DFT results

According to r2SCAN+rVV10, bis(ethylbenzene)molybdenum adsorbed on a full inhibitor layer of (dimethylamino)trimethylsilane (bound by SiMe3(NMe2) + H* → SiC3H9* + C2H7N; 2.7 per nm²) on OH-terminated amorphous Al2O3 (7.2 OH nm⁻²) (simulation cell cross-section 1.11 nm²) (remark: crowded by its periodic images; one patch of a glass that a learned potential made; the slab has a lower form) has a shortest H(molecule)–H(surface) distance of 2.07 angstrom, a height of the precursor Mo atom above the topmost heavy atom of the undisturbed layer of 2.8 angstrom and a net Bader charge on the adsorbed molecule of 0.00 e. At the r2SCAN+rVV10 level, tricarbonyl(cycloheptatriene)molybdenum adsorbed on AlN(0001) with 3/4 ML NH2 and 1/4 ML NH3 on the top-layer Al atoms (simulation cell cross-section 1.00 nm²) (remark: the polar slab has an unscreened field) shows a shortest H(molecule)–H(surface) distance of 2.16 angstrom and a net Bader charge on the adsorbed molecule of -0.03 e. At the r2SCAN+rVV10 level, tricarbonyl(trimethylenemethane)ruthenium adsorbed on Si0.5Ge0.5(100)-(2×1), with one H on each dimer atom (1.22 nm² cell) (remark: one random arrangement of the alloy) shows a shortest H(molecule)–H(surface) distance of 2.17 angstrom. At the r2SCAN+rVV10 level, H2 adsorbed on a full inhibitor layer of trimethoxy(phenyl)silane (bound by SiPh(OMe)3 + H* → SiC8H11O2* + CH4O; 2.1 per nm²) on OH-terminated amorphous SiO2 (4.1 OH nm⁻²) (simulation cell cross-section 1.45 nm²) (remark: one patch of a glass that a learned potential made; the slab has a lower form) shows a shortest H(molecule)–H(surface) distance of 2.55 angstrom and a net Bader charge on the adsorbed molecule of 0.00 e. At the r2SCAN+rVV10 level, Si2H6 adsorbed on a-Si2N2O surface with 1.7 NH2 nm⁻², 3.4 OH nm⁻² and 3.4 NH nm⁻² (simulation cell cross-section 1.18 nm²) (remark: one patch of a glass that a learned potential made; the slab has a lower form) shows a shortest H(molecule)–H(surface) distance of 2.06 angstrom. According to r2SCAN+rVV10, bis(ethylcyclopentadienyl)ruthenium adsorbed on 4H-SiC(0001), with one H on each top Si atom (0.98 nm² cell) (remark: crowded by its periodic images; on the hexagonally stacked one of this polytype's two terraces) has a shortest H(molecule)–H(surface) distance of 2.26 angstrom and a net Bader charge on the adsorbed molecule of -0.02 e. According to r2SCAN+rVV10, tetrakis(dimethylamido)hafnium adsorbed on a full inhibitor layer of CF3COOH (bound by CF3COOH + OH* → C2O2F3* + H2O; 4.2 per nm²), less one molecule per cell, on OH-terminated amorphous HfO2 (6.7 OH nm⁻²) (simulation cell cross-section 1.19 nm²) (remark: one patch of a glass that a learned potential made) has a shortest H(molecule)–H(surface) distance of 2.05 angstrom, a height of the precursor Hf atom above the topmost heavy atom of the undisturbed layer of 0.7 angstrom and a net Bader charge on the adsorbed molecule of 0.08 e. According to r2SCAN+rVV10, H2 adsorbed on a full inhibitor layer of aniline (bound by aniline + OH* → C6H6N* + H2O; 2.3 per nm²) on hydroxylated m-ZrO2(-111) with 4.5 bridging OH/nm² (simulation cell cross-section 1.33 nm²) has a shortest H(molecule)–H(surface) distance of 2.31 angstrom and a net Bader charge on the adsorbed molecule of 0.00 e. At the r2SCAN+rVV10 level, Mo(C6H6)2 adsorbed on silicon (100) surface, 2×1 dimer reconstruction, with one hydrogen atom on each dimer atom (simulation cell cross-section 1.18 nm²) shows a shortest H(molecule)–H(surface) distance of 2.37 angstrom. At the r2SCAN+rVV10 level, H2 adsorbed on a full inhibitor layer of trimethoxy(propyl)silane (bound by Si(nPr)(OMe)3 → SiC5H13O2* + CH2O* + ½ H2; 2.0 per nm²) on bare W(110) (1.48 nm² cell) (remark: the reference surface relaxed to a lower form) shows a shortest H(molecule)–H(surface) distance of 2.58 angstrom and a net Bader charge on the adsorbed molecule of 0.00 e.